Simulation summary

formula	space group	case	theory	result
Cu3Sn	#139	on the lattice of Cu3Ge	DFT (PBEsol)	DOS near EF (about ±0.2 eV) 0.203 states/eV per atom; Fermi-surface average of vF 10.77 10⁵ m/s; Drude plasma energy ħω_p averaged over directions 8.138 eV; unscreened plasma energy in the basal plane 8.204 eV; c-axis Drude plasma frequency 8.004 eV; ρ0λ averaged over transport directions 8.682 10⁻¹⁶ Ω m²
Y2ZnPd3	R-3m	-	HISS	DOS near EF (about ±0.2 eV) 0.404 states/eV per atom
NiRh2Zn3	P4/mmm	on the lattice of NiAu2Zn3	hybrid DFT (HSE06)	DOS near EF (about ±0.2 eV) 0.343 states/eV per atom
SnGe5Si2	#156	-	GFN1-xTB (tight binding)	DOS near EF (about ±0.2 eV) 0.083 states/eV per atom
Ti2MoGa	#123	-	SCAN+rVV10	DOS near EF (about ±0.2 eV) 0.618 states/eV per atom; Fermi-surface average of vF 3.774 10⁵ m/s
ZrTi2N	#65	on the lattice of ZrTi2O	r²SCAN+rVV10+SOC	DOS near EF (about ±0.2 eV) 0.426 states/eV per atom; Fermi-surface average of vF 3.843 10⁵ m/s
LaYCu4	#216	-	PBEsol+SOC	DOS near EF (about ±0.2 eV) 1.040 states/eV per atom
WCuAl	#69	-	DFT (r2SCAN)	DOS near EF (about ±0.2 eV) 0.402 states/eV per atom; Drude plasma energy ħω_p averaged over directions 4.152 eV; ρ0λ averaged over transport directions 14.64 10⁻¹⁶ Ω m²